alpha-GaN, Sn replacing Ga neighboring a Ga vacancy, q = -2 by DFT (r2SCAN) -> average Bader charge of 2 Ga atoms 3.5 Å from the defect center 1.61 e, Bader effective charge of an individual Ga atom at a distance of 3.8 Å from the defect center 1.61 e, average Bader charge of 2 Ga atoms 4.1 Å from the defect center 1.62 e, average Bader charge of 2 Ga atoms 4.5 Å from the defect center 1.61 e
β-Ga2O3 (space group C2/m), O vacancy, q = +2, sites: Ga (4 O at 1.84–1.87 Å) and O (4 Ga at 1.87–2.08 Å) by DFT (r2SCAN) -> Bader effective charge of an individual Ga atom at a distance of 1.3 Å from the defect center 1.88 e, average Bader charge of 2 O atoms 1.9 Å from the defect center -1.29 e, Bader effective charge of an individual O atom at a distance of 2.1 Å from the defect center -1.27 e, average Bader charge of 3 O atoms 3.2 Å from the defect center -1.29 e, Bader effective charge of an individual Ga atom at a distance of 3.3 Å from the defect center 1.95 e, average Bader charge of 2 Ga atoms 3.4 Å from the defect center 1.95 e
OH-terminated amorphous InGaZnO4 (6.9 OH nm⁻²), surface Ga atom (bonded to 3 O, and to O of the adsorbate; 1.1 Å below the adsorbate-free surface's top heavy atom) beside the adsorbed product of the step O-AlMe(OiPr)* + H2O → O-Al(OH)(OiPr)* + CH4 (earlier: AlMe2(OiPr) monomer binds at O-H and loses Me as CH4), surface concentration Γ = 0.86 nm⁻² by r2SCAN on r2SCAN+rVV10 geometries (remark: one small patch, and a learned potential made the glass; the surface is metastable, as it has a lower form; the product may have lower forms) -> ground-state Bader charge of Ga 1.91 e, Q_Bader of Ga (final state, incl. core-hole charge) 2.30 e
zinc-blende GaAs (space group F-43m), P on Ga's site, charge 0, atom: Ga with 4 As at 2.42 to 2.48 Å, 3.9 Å from the defect by DFT (r2SCAN) (remark: metastable, as the same atoms form a lower defect) -> ground-state Bader charge of Ga 0.65 e, Ga Bader charge variation ΔQ with respect to the perfect lattice -0.02 e